DFT results

According to r2SCAN, intermetallic Sc2CuGa3 in P3m1 has a lowest zone-center optical phonon frequency (negative if imaginary) of 121.8 1/cm.
At the PBEsol level, tantalum pentoxide in Cmmm (+3.6% shear strain between [100] and [010]) shows a total energy per atom referenced to zero strain of 0.803 meV/atom and a shear component of the stress tensor of 0.531 GPa.
At the HSE06 level, intermetallic RuCu3Al4 in Cmmm shows a lowest zone-center optical phonon frequency (negative if imaginary) of 99.36 1/cm.
According to vdW-DF-cx, PbRhF6 in R-3 (remark: doubtful: it includes the strain energy of another functional's geometry) has a formation energy of -1.96 eV per atom.
At the vdW-DF3-opt1 level, Zn5SSe3Te in R3m shows a calculated smallest valence-to-conduction band gap at the same k-point of 0.212 eV.
At the r2SCAN+D3(BJ)-ATM level, AgCd2InS4 in I-42m (-4.5% biaxial strain in the (001) plane) shows an average volume per atom of 24.0 A^3/atom.
According to PBEsol, rutile (titanium dioxide) (at 2.5 GPa) (remark: without LO-TO splitting) has a highest optical phonon frequency at Γ of 808 1/cm. As measured, TiO2 (rutile, P42/mnm) at ambient pressure has a highest zone-centre phonon of 826 cm⁻¹ (single crystal, B2g mode).
At the HSE06 level, intermetallic AgZr3 in P-6m2 shows a calculated E_g of 0.00 eV.
According to HSE06, Ta3As5 in Cmcm (remark: doubtful: this method may have relaxed the cell to another structure than the given one) has an average volume per atom of 20.8 A^3/atom.
At the MS2 level, TaAg3Se2Te2 in Cmm2 shows an electron band mass of 0.99 m₀.
At the PET-OMat-S (machine-learned potential) level, Ni4Ca2B4ON in Cmmm shows an average volume per atom of 10.5 A^3/atom.
At the MACE-MPA-0 (machine-learned potential) level, Hf4CN3 in P4/mmm shows a formation energy of -1.66 eV per atom.